First-principles data

Compound & Symmetry & Method & Result \\
\hline
Eu2RhCuIn4 & Amm2 & r2SCAN & magnetic moment per atom 1.77 μB per atom \\
B6 Nb2 Ti2 V1 & Cmmm & r2SCAN & CIE 1976 lightness 74; redness (a*) 3; CIELAB yellow-blue coordinate b* 2; C* value in CIELAB color space 4 \\
Na2CaS3 & P-1 & r2SCAN & energy above the hull (EAH) 79 meV/atom; atomization energy per atom 3.60 eV atom⁻¹; mass density 2.13 g cm⁻³ \\
Ag2 Ca1 Ge1 & Cmc21 & r2SCAN & ε″ (interband, 3 eV) 12; ε″ (interband, 5 eV) 4.4 \\